Within transition-state theory on rev-vdW-DF2//r2SCAN+rVV10, the reaction AsH3(g) + H* → AsH2* + H2(g) (exchange with a surface group; the two bonds swap partners) at a surface Si atom at a step's edge on H/Si(001)-(2×1) with unrebonded SB-type steps (cell cross-section 4.73 nm² parallel to the surface) (remark: not checked against measurements) is found to have a decadic logarithm of the rate per available site in 1/s, from the gas phase over the barrier, at 1 Torr and 400 °C of -9.8, a decadic logarithm of the rate per available site in 1/s, from the gas phase over the barrier, at 1 Torr and 600 °C of -6.8, a decadic logarithm of the rate per available site in 1/s, from the gas phase over the barrier, at 1 Torr and 800 °C of -4.9, a decadic logarithm of the rate per available site in 1/s, from the gas phase over the barrier, at 1 Torr and 1000 °C of -3.5 and a base-10 logarithm of the rate constant (s⁻¹) at 400 °C, with the adsorbed state as the initial state of -1.7.
The etch step (*O)SiF3 + ClF3(g) → *OClF2 + SiF4(g) (ClF3 breaking the last Si-O back bond; once the site has reacted with 1 HF) on amorphous SiO2 with an areal fluorine density of 4.1 atoms/nm² (Si site, reactant r(Si-F) = 1.56, 1.57, 1.57 Å and r(Si-O) = 1.61 Å, rupture of the 1.61 Å bond, A_cell = 1.45 nm²) was studied in transition-state theory on RPBE//r2SCAN+rVV10 (remark: r2SCAN+rVV10 missed its lab check on barriers; a lower path may exist; one patch of a glass that a learned potential made; one site of one small amorphous model; the surface is metastable, as it has a lower form), where its log base 10 of the number of barrier crossings per second per open site from the gas at 25 °C and 1 Torr equals -17.6, its log base 10 of the number of barrier crossings per second per open site from the gas at 250 °C and 1 Torr equals -10.1 and its log base 10 of the number of barrier crossings per second per open site from the gas at 600 °C and 1 Torr equals -5.9.